Calculated properties

crystal	system	theory	remark	result
cubic In2O3	C-N pair (CO–NO), charge +3, atom: N with 1 C at 1.29 Å and 3 In at 2.22 to 2.42 Å, part of the defect	DFT-r2SCAN	-	Bader charge of N (ground state) -1.46 e
the gas-phase dissociation InCl2(dmae)⁺ (rearranged) → InCl2⁺ + dmae	dmae: 2-dimethylaminoethoxo	ωB97M-V//ωB97X-D3(BJ)	not checked against measurements	dissociation energy at 0 K 3.50 eV
the aqueous cleavage of the Si-F bond of Si(OSiH3)3-F (a cluster model of fluorinated SiO2) by acid hydrolysis with H3O⁺	3 further explicit waters, etchant at 1 mol/L, associative path	ωB97M-V/SMD//B3LYP-D4	this method missed its lab check; probably too high, as the hydronium must stay beside the bond	Gibbs energy of the reactant complex relative to the separated reactants (25 °C) 47.2 kJ/mol; Gibbs energy of the first transition state relative to the separated reactants (Si-O forms, 25 °C) 78.8 kJ/mol; Gibbs energy of the intermediate relative to the separated reactants (adduct, 25 °C) 74.9 kJ/mol; Gibbs energy of the second transition state relative to the separated reactants (Si-F breaks and 2 H transfers, 25 °C) 108.6 kJ/mol; Gibbs energy of the product complex relative to the separated reactants (25 °C) 70.8 kJ/mol
bare Al(111) slab	O atom (bonded to C) of intact adsorbed CO, θ = 0.91 nm⁻²	PBEsol ΔSCF on r2SCAN+rVV10 geometries	its lab check passed, but had no case like this	core-level O 1s binding energy (from the Fermi level, calibrated to one measured line) 532.67 eV
fluorinated ZnO(10-10) in the wurtzite structure, 11.9×10¹⁴ F/cm²	ligand transfer F* + Hacac → acac* + HF, which hands acac to a top Zn atom (originally bonded to 4 F and 1 O), 1.34 nm² slab cell	transition-state theory on ωB97M-V//r2SCAN+rVV10	r2SCAN+rVV10 missed its lab check on barriers; a higher saddle may lie on the way; the products lie above the transition state; the surface is metastable, as it has a lower form	log10 of the rate constant of crossing the barrier in s⁻¹ (from the adsorbed state, 150 °C) 6.1; log10 of the rate constant of crossing the barrier in s⁻¹ (from the adsorbed state, 250 °C) 7.2; log10 of the rate constant of crossing the barrier in s⁻¹ (from the adsorbed state, 350 °C) 8.0
SiCl4 on Si0.5Ge0.5(100)-(2×1):Cl, one Cl on every dimer atom	non-dissociative adsorption, θ = 0.82 nm⁻²	rev-vdW-DF2//r2SCAN+rVV10	not checked against measurements; one random arrangement of the alloy	adsorption energy (negative if bound) -0.26 eV
amorphous SiO2 with a surface OH density of 4.1 nm⁻²	N atom (in C12H34N4Zr; bonded to H, 2 C and Zr) of reacted Zr(NEtMe)4 (turned into C12H34N4Zr (with H2 from the slab, on O)), θ = 0.69 nm⁻²	r2SCAN ΔSCF on r2SCAN+rVV10 geometries	its lab check passed, but had no case like this; one small patch, and a learned potential made the glass; the surface is metastable, as it has a lower form; other products may be lower	core-level N 1s binding energy (from the vacuum level of the adsorbate-free surface, calibrated to one measured line) 406.04 eV
product complex for Si(OCH3)3(CH2CH2CH3) + SiF(OSiH3)3 → SiF(OCH3)2(CH2CH2CH3) + Si(OCH3)(OSiH3)3 in the gas phase	singlet; second reactant: a molecular model of a fluoride; surface modeled: silica	ωB97X-D3(BJ)	-	Si-O distance (bond that the reaction breaks) 3.32 Å; Si-O Mayer bond order (bond that the reaction breaks) 0.00; Si-F distance (bond that the reaction breaks) 3.16 Å; Si-F Mayer bond order (bond that the reaction breaks) 0.00; Si-F distance (bond that the reaction forms) 1.62 Å; Si-F Mayer bond order (bond that the reaction forms) 1.00